{"formula": "monoclinic ZrO2", "sg": "P2_1/c, #14", "case": "Hf(i) center, at the energy minimum of the migration path", "xc": "hybrid DFT (HSE06)", "remark": "a rival form or path lies close; not checked against measurements", "relaxation volume in charge state +4 with the Fermi level at the valence band maximum [Å3]": 21.9, "relaxation volume (charge state +4, electron reservoir at the CBM) [Å3]": 19.6}
{"formula": "isolated neutral Cr–Rh atom pair", "case": "lowest electronic state found, interaction energy divided by the bare nuclear Coulomb repulsion", "xc": "scalar-relativistic r2SCAN", "remark": "not checked against measurements", "screening function of the repulsive pair potential at 0.6 Å": 0.0380, "screening function of the repulsive pair potential at 0.7 Å": 0.0242, "screening function of the repulsive pair potential at 0.8 Å": 0.0156, "screening function of the repulsive pair potential at 0.9 Å": 0.0102, "screening function of the repulsive pair potential at 1 Å": 0.00676, "screening function of the repulsive pair potential at 1.1 Å": 0.00441}
{"formula": "gaseous MoCl5", "case": "name: molybdenum pentachloride", "xc": "ωB97M-V//ωB97X-D3(BJ)", "Mo(4d) character of the attached electron's orbital at the anion's equilibrium geometry [%]": 64, "Cl(3p) character of the attached electron's orbital at the anion's equilibrium geometry [%]": 33, "r_rms (added-electron orbital, anion at its optimized geometry) [Å]": 1.7}
{"formula": "amorphous In-Zn-O with In:Zn = 1:2", "case": "O atom (bonded to 3 In and 1 Zn; 3.85 Å from the defect) at an O vacancy holding one H (charge +1; as H on metal; the missing O was bonded to 3 In and 1 Zn; nearest metals Zn at 2.1 Å, In at 2.1 Å, In at 2.6 Å, In at 3.1 Å and In at 3.2 Å)", "xc": "DFT (r2SCAN)", "remark": "not checked against measurements; a learned potential made the glass; without the cell's charged background, about 0.2 eV higher per unit of positive charge; with the core hole its sign may differ", "ΔE_B(O 1s, initial state) with respect to the pristine-film O average [eV]": -0.17, "O 1s BE shift (initial state only, same atom, defective minus pristine) [eV]": 0.03}
{"formula": "aqueous cleavage of the Si-N bond of Si(OH)-NH at a corner of the cage Si4(NH)6, whose other corners bear H (a cluster model of silicon nitride) by water", "case": "direct reaction in pure water with 3 more waters included explicitly, no intermediate adduct", "xc": "ωB97M-V/SMD//B3LYP-D4", "remark": "this method missed its lab check; the change with temperature is unreliable; ωB97M-V's Si-N barriers are far below those from measured etch rates", "activation free energy at 80 °C (largest rise from the reactants or any earlier minimum) [kJ/mol]": 67.2, "common logarithm of the transition-state theory (TST) rate per bond per second in pure water at 80 °C": 2.9, "activation free energy at 160 °C (largest rise from the reactants or any earlier minimum) [kJ/mol]": 81.5, "common logarithm of the transition-state theory (TST) rate per bond per second in pure water at 160 °C": 3.1}
{"formula": "(101)-oriented α-cristobalite SiO2 with a single-silanol surface concentration of 4.9 × 10¹⁴ cm⁻²", "case": "Cl atom (in Cl3H2HfO3Si; bonded to Hf; one of 3 alike) of the adsorbed product of the step Si-O-H* + HfCl4 → Si-O-HfCl3* + HCl (earlier: SiCl4 binds at O-H and loses Cl as HCl, then H2O replaces the grafted group's Cl with OH, releasing HCl (three times)), surface coverage 0.61 nm⁻²", "xc": "r2SCAN on r2SCAN+rVV10 geometries", "remark": "the product may have lower forms", "ground-state QTAIM charge of Cl [e]": -0.64, "final-state Bader charge of Cl, including the core-hole charge [e]": 0.09, "gain in QTAIM electron population of the adsorbate due to the core hole (exaggerates the charge transfer)": 0.08, "range of initial-state Cl 2p3/2 core-level shifts among like atoms (max − min) [eV]": 0.34}
{"formula": "reaction Ti(N(CH3)2)(Cp)* → Ti(Cp)* + N(CH3)2* on Si-terminated C54-TiSi2(111)", "xc": "RPBE//rev-vdW-DF2", "reaction barrier measured from the adsorbed reactant [eV]": 0.24}
{"formula": "hydrogenated amorphous silicon carbonitride (SiCN:H) with 39% H (modelled as Si36N22C28H54)", "case": "reaction Si-C + NH3 → Si-NH2 + H-C of one molecule with one Si-C bond, at one 1.9 Å bond picked as typical, with the attacked Si bonded to 1 N and 3 C, and the leaving C to 1 H and 3 Si at angles of 104°, 110° and 121° to the bond", "xc": "transition-state theory on r2SCAN+rVV10", "remark": "not checked against measurements; the glass is a bond-switching model; no tunnelling or back reaction", "log10 of the frequency factor in s⁻¹ at 25 °C, zero-point term included": 15.8, "log10 of the first-order rate constant in s⁻¹ at 400 °C for a molecule adjacent to the bond": -5.0, "log10 of the rate in s⁻¹, normalized per bond, at the equilibrium gas loading for 1 bar and 400 °C": -14.9, "log10 of the frequency factor in s⁻¹ at 400 °C, zero-point term included": 14.2, "log10 of the first-order rate constant in s⁻¹ at 900 °C for a molecule adjacent to the bond": 2.8, "log10 of the rate in s⁻¹, normalized per bond, at the equilibrium gas loading for 1 bar and 900 °C": -6.3}